DFT results

PET-OMAD-S (machine-learned potential) run on HfNbO₄ (space group Pmmn, #59), ε_biax = +0.5% in the (001) plane finished: strain energy = 0.933 meV/atom, mean in-plane stress (negative in compression) = 2.823 GPa
PET-OMAD-S+D3(BJ) (machine-learned potential) run on berndtite (tin disulfide) (space group P-3m1, #164), [1-100] axis strained uniaxially by +2% finished: strain energy = 2.945 meV/atom, uniaxial tensile stress (negative in compression) = 2.173 GPa
DFT (r2SCAN) run on indium(III) oxide (In₂O₃) (space group Pbcn, #60), ε_biax = +1% in the (001) plane finished: strain energy = 2.089 meV/atom, mean in-plane stress (negative in compression) = 2.958 GPa
WC run on nickel(II) sulfide (NiS) (space group Fm-3m, #225), ε_biax = -1% in the (001) plane (remark: doubtful: it includes the strain energy of another functional's geometry) finished: strain energy = 3.777 meV/atom
CHGNet 0.3.0 (machine-learned potential) run on ordered Hf₀.₅Ti₀.₅Si (space group Pmc2₁, #26), +1.5% biaxial strain in (001), no Poisson relaxation finished: strain energy = 6.523 meV/atom, mean in-plane stress (negative in compression) = 4.231 GPa
DFT-PBE run on Li₂CoRhO₄ (space group C2/m, #12), ε_biax = -0.5% in the (100) plane finished: strain energy = 0.552 meV/atom, mean in-plane stress (negative in compression) = -1.808 GPa
PET-OMAD-S (machine-learned potential) run on half-Heusler NbCoSb (space group F-43m), +2.4% biaxial strain in the (001) plane, other dimensions held finished: strain energy = 20.55 meV/atom, mean in-plane stress (negative in compression) = 7.568 GPa
DFT-PBE run on cubic BTO (space group Pm-3m, #221), [001] axis strained uniaxially by -1% finished: strain energy = 1.005 meV/atom, uniaxial tensile stress (negative in compression) = -2.376 GPa